Ti substituting for Si at the coincidence interface of tetragonal MoSi2(110) with β-Si3N4(0001) (substituting for Si 1.0 Å from the interface plane, one solute atom per 0.53 nm², matched at 3:1 surface cells, rotated by 29.9°, Si3N4 strained by 3.1% and 2.8%) was studied in r²SCAN (remark: not checked against measurements; an idealized interface, with no sites tried inside the Si3N4), where its solute binding energy relative to a substitutional site in bulk MoSi2, negative if bound equals -1.79 eV.
Within r²SCAN, S_Mo at the coincidence interface of tetragonal MoSi2(110) with α-quartz SiO2(0001) terminated by O (substituting for Mo 1.3 Å from the interface plane, one solute atom per 1.59 nm², matched at 9:7 surface cells, rotated by 19°, SiO2 strained by 4.4% and 4%) (remark: not checked against measurements; an idealized interface, with no sites tried inside the SiO2; the partner has distorted) is found to have a solute binding energy relative to a substitutional site in bulk MoSi2, negative if bound of -6.41 eV.
an Mo-site Al substitution at the coincidence interface joining tetragonal MoSi2(110) to Ru(0001) (substituting on the most compressed Mo site, one solute atom per 1.24 nm², matched at 7:19 surface cells, rotated by 4.2°, Ru strained by 1.6% and 1.3%) was studied in r²SCAN (remark: not checked against measurements; an idealized interface, with no sites tried inside the Ru; a lower structure may exist; a lower, rearranged form isn't counted), where its solute binding energy relative to a substitutional site in bulk MoSi2, negative if bound equals -2.04 eV.
Al substituting for Mo at the tetragonal MoSi2(110)/Ti-terminated TiN(111) coincidence interface (substituting on the most open Mo site, one solute atom per 0.71 nm², matched at 4:9 surface cells, rotated by 0.1°, TiN strained by 0.9% and 0.6%) was studied in r²SCAN (remark: not checked against measurements; an idealized interface, with no sites tried inside the TiN), where its solute binding energy relative to a substitutional site in bulk MoSi2, negative if bound equals -2.09 eV.
Within RPBE, Co substituting for Mo at the coincidence interface of tetragonal MoSi2(110) with Si-terminated 3C-SiC(111) (one solute atom per 0.71 nm², matched at 4:9 surface cells, rotated by 0.1°, SiC strained by -2% and -2.3%) (remark: not checked against measurements; an idealized interface, with no sites tried inside the SiC) is found to have an E_seg,min (from a substitutional site in bulk MoSi2, negative if bound) of -1.89 eV.
Within r²SCAN, Cl occupying Si sites at the coincidence-lattice interface of tetragonal MoSi2(110) against N-terminated TaN(0001) (WC structure) (substituting for Si 1.2 Å from the interface plane, one solute atom per 0.71 nm², matched at 4:9 surface cells, rotated by 0.1°, TaN strained by 2.8% and 2.5%) (remark: not checked against measurements; an idealized interface, with no sites tried inside the TaN; the solute relaxes over 1 Å off that site) is found to have a solute binding energy relative to a substitutional site in bulk MoSi2, negative if bound of -2.11 eV.
Within r²SCAN, Cu-on-Mo substitution at the tetragonal-MoSi2(110)/wurtzite-AlN(000-1) coincidence interface, N-terminated on the AlN side (one solute atom per 0.71 nm², matched at 4:9 surface cells, rotated by 0.1°, AlN strained by -2.8% and -3.1%) (remark: not checked against measurements; an idealized interface, with no sites tried inside the AlN) is found to have an E_seg,min (from a substitutional site in bulk MoSi2, negative if bound) of -2.47 eV.
Within r²SCAN, MoSi2 (C11b), (114)[1-10] symmetric tilt GB, Mn on Mo site (one solute atom per 0.81 nm²) (remark: not checked against measurements) is found to have an E_seg,min (from a substitutional site in bulk MoSi2, negative if bound) of -0.84 eV.
Within r2SCAN+rVV10, tetragonal MoSi2(110)/graphene-bilayer coincidence interface with Sb replacing Si (substituting on the most compressed Si site, one solute atom per 0.71 nm², matched at 4:13 surface cells, rotated by 13.9°, graphene strained by 2.1% and 1.8%) (remark: not checked against measurements; an idealized interface, with no sites tried inside the graphene) is found to have a solute binding energy relative to a substitutional site in bulk MoSi2, negative if bound of -0.02 eV.